{"formula": "a-InGaZnO₄ model prepared by cooling at 270 K/ps", "case": "O atom (bonded to 2 In and 1 Ga; 3.41 Å from the defect) at an O vacancy holding one H (charge +1; as H on metal; the missing O was bonded to 1 In, 1 Ga and 1 Zn; nearest metals Ga at 1.8 Å, Zn at 1.9 Å, In at 2.2 Å, Zn at 3.2 Å and Ga at 3.2 Å)", "xc": "HSE06 on r2SCAN geometries", "remark": "such values missed their lab check; a learned potential made the glass", "¹⁷O QCC (C_Q) [MHz]": 5.14}